Ni$_{2}$TeSe [Cm, monoclinic] | r2SCAN | ħω_p 3.19 eV | Fermi velocity v$_{F}$ (rms) 3.63 ×10⁵ m/s | resistivity–mean free path product (ρλ) 18.1 ×10⁻¹⁶ Ω m² | minimum unscreened plasma frequency 1.82 eV | maximum plasma frequency 4.70 eV | ρ × λ (best axis) 8.72 ×10⁻¹⁶ Ω m²
Ag$_{3}$As [Pm$\bar{3}$m, cubic] | r2SCAN | ħω_p 7.04 eV | Fermi velocity v$_{F}$ (rms) 10.5 ×10⁵ m/s | resistivity–mean free path product (ρλ) 10.7 ×10⁻¹⁶ Ω m²
L12 TaCo$_{3}$ | r2SCAN | ħω_p 4.10 eV | Fermi velocity v$_{F}$ (rms) 3.39 ×10⁵ m/s | resistivity–mean free path product (ρλ) 11.4 ×10⁻¹⁶ Ω m² | degree of transport spin polarisation -38 %
Ag3Zn12Ga [P4/mmm] | r2SCAN | ħω_p 8.54 eV | Fermi velocity v$_{F}$ (rms) 12.1 ×10⁵ m/s | resistivity–mean free path product (ρλ) 8.76 ×10⁻¹⁶ Ω m² | minimum unscreened plasma frequency 7.88 eV | maximum plasma frequency 8.85 eV | ρ × λ (best axis) 8.04 ×10⁻¹⁶ Ω m²
La$_{2}$ZrTiIr$_{2}$ [Ibam, orthorhombic] | r2SCAN | ħω_p 3.28 eV | Fermi velocity v$_{F}$ (rms) 3.00 ×10⁵ m/s | resistivity–mean free path product (ρλ) 15.0 ×10⁻¹⁶ Ω m² | minimum unscreened plasma frequency 2.95 eV | maximum plasma frequency 3.47 eV | ρ × λ (best axis) 13.4 ×10⁻¹⁶ Ω m²
V5RuGa2 [P-4m2] | r2SCAN | ħω_p 2.76 eV | Fermi velocity v$_{F}$ (rms) 1.87 ×10⁵ m/s | resistivity–mean free path product (ρλ) 13.5 ×10⁻¹⁶ Ω m² | minimum unscreened plasma frequency 2.06 eV | maximum plasma frequency 3.05 eV | ρ × λ (best axis) 11.7 ×10⁻¹⁶ Ω m²
HfZrRuIr [F-43m] | r2SCAN | ħω_p 5.49 eV | Fermi velocity v$_{F}$ (rms) 6.09 ×10⁵ m/s | resistivity–mean free path product (ρλ) 10.5 ×10⁻¹⁶ Ω m² | degree of transport spin polarisation 41 %
CeYBiO2 [I4mm] | r2SCAN | ħω_p 3.82 eV | Fermi velocity v$_{F}$ (rms) 4.62 ×10⁵ m/s | resistivity–mean free path product (ρλ) 22.8 ×10⁻¹⁶ Ω m² | minimum unscreened plasma frequency 0.41 eV | maximum plasma frequency 4.66 eV | ρ × λ (best axis) 15.3 ×10⁻¹⁶ Ω m²
Ce2AgBr8 [C2/m] | r2SCAN+rVV10 | ħω_p 0.28 eV | Fermi velocity v$_{F}$ (rms) 0.29 ×10⁵ m/s | resistivity–mean free path product (ρλ) 210 ×10⁻¹⁶ Ω m² | minimum unscreened plasma frequency 0.09 eV | maximum plasma frequency 0.45 eV | ρ × λ (best axis) 88.9 ×10⁻¹⁶ Ω m²
CaIr2Si2 [P4/nmm] | r2SCAN | ħω_p 4.21 eV | Fermi velocity v$_{F}$ (rms) 5.20 ×10⁵ m/s | resistivity–mean free path product (ρλ) 15.8 ×10⁻¹⁶ Ω m² | minimum unscreened plasma frequency 2.15 eV | maximum plasma frequency 4.93 eV | ρ × λ (best axis) 11.7 ×10⁻¹⁶ Ω m²
Ag$_{2}$Au$_{8}$In [C2/m, monoclinic] | r2SCAN | ħω_p 6.57 eV | Fermi velocity v$_{F}$ (rms) 10.6 ×10⁵ m/s | resistivity–mean free path product (ρλ) 12.8 ×10⁻¹⁶ Ω m² | minimum unscreened plasma frequency 6.33 eV | maximum plasma frequency 6.99 eV | ρ × λ (best axis) 11.6 ×10⁻¹⁶ Ω m²
YRhInAl4 [P4/mmm] | r2SCAN | ħω_p 4.71 eV | Fermi velocity v$_{F}$ (rms) 8.04 ×10⁵ m/s | resistivity–mean free path product (ρλ) 18.6 ×10⁻¹⁶ Ω m² | minimum unscreened plasma frequency 3.38 eV | maximum plasma frequency 5.25 eV | ρ × λ (best axis) 15.2 ×10⁻¹⁶ Ω m²
BaPdPtSn2 [I-4m2] | r2SCAN | ħω_p 4.58 eV | Fermi velocity v$_{F}$ (rms) 5.82 ×10⁵ m/s | resistivity–mean free path product (ρλ) 14.6 ×10⁻¹⁶ Ω m² | minimum unscreened plasma frequency 4.12 eV | maximum plasma frequency 4.80 eV | ρ × λ (best axis) 12.5 ×10⁻¹⁶ Ω m²
MoNi$_{14}$Rh [Amm2, orthorhombic] | r2SCAN | ħω_p 3.30 eV | Fermi velocity v$_{F}$ (rms) 2.00 ×10⁵ m/s | resistivity–mean free path product (ρλ) 10.8 ×10⁻¹⁶ Ω m² | minimum unscreened plasma frequency 2.37 eV | maximum plasma frequency 3.73 eV | ρ × λ (best axis) 8.12 ×10⁻¹⁶ Ω m²
NiRhZnGe [I$\bar{4}$m2, tetragonal] | r2SCAN | ħω_p 6.04 eV | Fermi velocity v$_{F}$ (rms) 7.08 ×10⁵ m/s | resistivity–mean free path product (ρλ) 10.4 ×10⁻¹⁶ Ω m² | minimum unscreened plasma frequency 4.89 eV | maximum plasma frequency 7.84 eV | ρ × λ (best axis) 6.34 ×10⁻¹⁶ Ω m²
SrCaCuGe$_{3}$ [Fmmm, orthorhombic] | r2SCAN | ħω_p 1.94 eV | Fermi velocity v$_{F}$ (rms) 4.85 ×10⁵ m/s | resistivity–mean free path product (ρλ) 65.1 ×10⁻¹⁶ Ω m² | minimum unscreened plasma frequency 1.45 eV | maximum plasma frequency 2.29 eV | ρ × λ (best axis) 45.9 ×10⁻¹⁶ Ω m²
MnVTe$_{3}$ [P2$_{1}$/m, monoclinic] | r2SCAN+rVV10 | ħω_p 2.16 eV | Fermi velocity v$_{F}$ (rms) 3.50 ×10⁵ m/s | resistivity–mean free path product (ρλ) 39.9 ×10⁻¹⁶ Ω m² | minimum unscreened plasma frequency 1.78 eV | maximum plasma frequency 2.53 eV | ρ × λ (best axis) 31.4 ×10⁻¹⁶ Ω m²
CaLa$_{6}$Sc [P4/mmm, tetragonal] | r2SCAN | ħω_p 1.85 eV | Fermi velocity v$_{F}$ (rms) 2.41 ×10⁵ m/s | resistivity–mean free path product (ρλ) 39.3 ×10⁻¹⁶ Ω m² | minimum unscreened plasma frequency 1.57 eV | maximum plasma frequency 1.97 eV | ρ × λ (best axis) 34.9 ×10⁻¹⁶ Ω m²
ScNiZn$_{2}$ [Cmcm, orthorhombic] | r2SCAN | ħω_p 4.50 eV | Fermi velocity v$_{F}$ (rms) 4.70 ×10⁵ m/s | resistivity–mean free path product (ρλ) 12.2 ×10⁻¹⁶ Ω m² | minimum unscreened plasma frequency 3.08 eV | maximum plasma frequency 5.07 eV | ρ × λ (best axis) 9.28 ×10⁻¹⁶ Ω m²
hexagonal CeCu2Zn3 [P6/mmm] | r2SCAN | ħω_p 4.21 eV | Fermi velocity v$_{F}$ (rms) 4.30 ×10⁵ m/s | resistivity–mean free path product (ρλ) 13.2 ×10⁻¹⁶ Ω m² | minimum unscreened plasma frequency 4.05 eV | maximum plasma frequency 4.53 eV | ρ × λ (best axis) 12.2 ×10⁻¹⁶ Ω m²
Zr2Co [Cmcm] | r2SCAN | ħω_p 3.82 eV | Fermi velocity v$_{F}$ (rms) 3.53 ×10⁵ m/s | resistivity–mean free path product (ρλ) 12.9 ×10⁻¹⁶ Ω m² | minimum unscreened plasma frequency 3.17 eV | maximum plasma frequency 4.66 eV | ρ × λ (best axis) 8.76 ×10⁻¹⁶ Ω m²
ScGa2Al3 [C2/c] | r2SCAN | ħω_p 5.63 eV | Fermi velocity v$_{F}$ (rms) 7.36 ×10⁵ m/s | resistivity–mean free path product (ρλ) 12.4 ×10⁻¹⁶ Ω m² | minimum unscreened plasma frequency 5.08 eV | maximum plasma frequency 6.33 eV | ρ × λ (best axis) 10.0 ×10⁻¹⁶ Ω m²
Rh$_{5}$Sn [C2/m, monoclinic] | r2SCAN | ħω_p 4.10 eV | Fermi velocity v$_{F}$ (rms) 2.74 ×10⁵ m/s | resistivity–mean free path product (ρλ) 8.94 ×10⁻¹⁶ Ω m² | minimum unscreened plasma frequency 3.35 eV | maximum plasma frequency 4.61 eV | ρ × λ (best axis) 7.82 ×10⁻¹⁶ Ω m²
FeNi$_{5}$Sb [P4/mmm, tetragonal] | r2SCAN | ħω_p 2.43 eV | Fermi velocity v$_{F}$ (rms) 2.25 ×10⁵ m/s | resistivity–mean free path product (ρλ) 22.4 ×10⁻¹⁶ Ω m² | minimum unscreened plasma frequency 1.85 eV | maximum plasma frequency 2.68 eV | ρ × λ (best axis) 18.3 ×10⁻¹⁶ Ω m²
Mn$_{2}$Se$_{3}$ [C2/m, monoclinic] | r2SCAN | ħω_p 2.46 eV | Fermi velocity v$_{F}$ (rms) 4.42 ×10⁵ m/s | resistivity–mean free path product (ρλ) 39.9 ×10⁻¹⁶ Ω m² | minimum unscreened plasma frequency 2.02 eV | maximum plasma frequency 2.79 eV | ρ × λ (best axis) 32.7 ×10⁻¹⁶ Ω m²
Ca$_{6}$Pt$_{2}$In [Immm, orthorhombic] | r2SCAN | ħω_p 2.30 eV | Fermi velocity v$_{F}$ (rms) 3.15 ×10⁵ m/s | resistivity–mean free path product (ρλ) 33.2 ×10⁻¹⁶ Ω m² | minimum unscreened plasma frequency 1.61 eV | maximum plasma frequency 2.84 eV | ρ × λ (best axis) 24.3 ×10⁻¹⁶ Ω m²
Sc6Ge2AsSe3 [C2/m] | r2SCAN | ħω_p 3.18 eV | Fermi velocity v$_{F}$ (rms) 6.34 ×10⁵ m/s | resistivity–mean free path product (ρλ) 31.8 ×10⁻¹⁶ Ω m² | minimum unscreened plasma frequency 2.79 eV | maximum plasma frequency 3.45 eV | ρ × λ (best axis) 27.8 ×10⁻¹⁶ Ω m²
RuIr$_{2}$ [Immm, orthorhombic] | r2SCAN | ħω_p 9.11 eV | Fermi velocity v$_{F}$ (rms) 7.23 ×10⁵ m/s | resistivity–mean free path product (ρλ) 4.58 ×10⁻¹⁶ Ω m² | minimum unscreened plasma frequency 8.79 eV | maximum plasma frequency 9.66 eV | ρ × λ (best axis) 4.16 ×10⁻¹⁶ Ω m²
ScTaCoRu [P4mm, tetragonal] | r2SCAN | ħω_p 3.69 eV | Fermi velocity v$_{F}$ (rms) 4.01 ×10⁵ m/s | resistivity–mean free path product (ρλ) 15.8 ×10⁻¹⁶ Ω m² | minimum unscreened plasma frequency 3.48 eV | maximum plasma frequency 3.79 eV | ρ × λ (best axis) 15.5 ×10⁻¹⁶ Ω m²
Ag4GaAl7 [P-3m1] | r2SCAN | ħω_p 6.68 eV | Fermi velocity v$_{F}$ (rms) 9.41 ×10⁵ m/s | resistivity–mean free path product (ρλ) 11.6 ×10⁻¹⁶ Ω m² | minimum unscreened plasma frequency 4.86 eV | maximum plasma frequency 7.43 eV | ρ × λ (best axis) 9.68 ×10⁻¹⁶ Ω m²
Rh$_{8}$Pd [I4/mmm, tetragonal] | r2SCAN | ħω_p 7.11 eV | Fermi velocity v$_{F}$ (rms) 4.36 ×10⁵ m/s | resistivity–mean free path product (ρλ) 4.57 ×10⁻¹⁶ Ω m² | minimum unscreened plasma frequency 7.05 eV | maximum plasma frequency 7.24 eV | ρ × λ (best axis) 4.30 ×10⁻¹⁶ Ω m²
SrAuIn3 [I4mm] | r2SCAN | ħω_p 5.70 eV | Fermi velocity v$_{F}$ (rms) 9.45 ×10⁵ m/s | resistivity–mean free path product (ρλ) 14.7 ×10⁻¹⁶ Ω m² | minimum unscreened plasma frequency 5.48 eV | maximum plasma frequency 5.81 eV | ρ × λ (best axis) 14.0 ×10⁻¹⁶ Ω m²